| Compound | Symmetry | Method | Result |
|---|---|---|---|
| Ra₂LaCu₂TaO₈ | P4/mmm | r2SCAN shifted to the HSE06 gap | refractive index at long wavelengths 2.24; electronic permittivity 5.04; refractive index at 589 nm 2.39; birefringence at long wavelengths 0.292; birefringence at 589 nm 0.433; onset of direct absorption at 1 per μm 3.05 eV |
| TaCrP | P6̄2m | r2SCAN meta-GGA | energy of formation -0.67 eV/atom |
| Cs3K2AuAs2 | R-3m | r2SCAN+rVV10 | electron mass (in the ab plane) 0.32 m_e; electron mass (along c) 0.24 m_e |
| Mg₆CrVO₈ | P4/mmm | r2SCAN+U | nearest neighbours (Cr–O) 2.08 Å; nearest neighbours (Mg–O) 2.10 Å; nearest neighbours (V–O) 2.13 Å |
| BaP8 | P-1 | r2SCAN meta-GGA | mean Bader basin volume (Ba) 27.1 Å³; mean Bader basin volume (P) 21.9 Å³ |
| Pd8SiBi2 | C2/m | r2SCAN meta-GGA | nearest neighbours (Pd–Si) 2.32 Å; nearest neighbours (Pd–Bi) 2.77 Å |
| LiVIrGa | F-43m | r2SCAN meta-GGA | distance to the next valence band 1.96 eV |
| LaBi₃ | I4/mmm | r2SCAN+rVV10 | field gradient Vzz (La) 4.30 ×10²¹ V/m²; field gradient's asymmetry (La) 0.00; quadrupole coupling size (La) 21.4 MHz; highest NQR line (La) 4.59 MHz |
| Ac₂GeI₂ | P3̄m1 | r2SCAN+rVV10 | energy above hull 0.0 meV/atom; cohesive energy 4.39 eV/atom; density 6.27 g/cm³; formation energy with spin-orbit coupling -1.451 eV/atom |
| AgCr₃O₉ | C222₁ | r2SCAN+U | states at the Fermi level 0.19 per eV per atom |
| AgTh2(PO4)3 | Cc | r2SCAN meta-GGA | nearest neighbours (P–O) 1.52 Å; nearest neighbours (Th–O) 2.33 Å; nearest neighbours (Ag–O) 2.38 Å |
| LaAu2O4 | C2/c | HSE06 hybrid DFT | theoretical least direct gap 1.92 eV; theoretical band gap with spin-orbit coupling 1.83 eV |